DFT results

Calculations on the (11-20) La₂LiO₆Ta surface (space group R-3) (5.7 Å slab) with HSE06 yield a calculated smallest direct gap of 5.197 eV. Calculations on neutral Si_Ge (site 8 of 8) in Ge₂Si (space group Pmm2) (48-atom host supercell) with r²SCAN yield a mean outward shift of the defect site's first shell of neighbours of -0.039 Å and a largest shift of a host atom of 0.041 Å. With r2SCAN+SOC, we obtain for neutral Mg_Hg (next to 3 S and 1 Se) in Hg₃MgS₃Se (space group R3m) (32-atom supercell, elemental reference states) (remark: doubtful: it includes the strain energy of another functional's geometry) a formation energy of -2.6 eV. With r²SCAN, we obtain for Ag₂Al₇Ca₃ (space group R-3m) a density of states within about 0.4 eV of the Fermi level of 0.362 states/eV per atom. Calculations on BaMg₆Zn₄ (space group P-6m2) with HSE06 yield a calculated band gap of 0.0 eV. With r²SCAN, we obtain for the (11-20) surface of MnPtAl (space group P63/mmc) (8.6 Å film) a density of states within about 0.2 eV of the Fermi level of 0.455 states/eV per atom, a spin polarisation near the Fermi level of -22.60 % and a largest spin moment on one atom of 3.991 μB. Calculations on O₄SbSc (space group Cmmm) with PBEsol yield a bulk modulus of 184 GPa. Calculations on the (11-20) GaHf₂N surface (space group R3m) (7.9 Å slab) with r2SCAN+D3(BJ)-ATM (remark: doubtful: it includes the strain energy of another functional's geometry) yield a surface energy of 2.2 J/m2.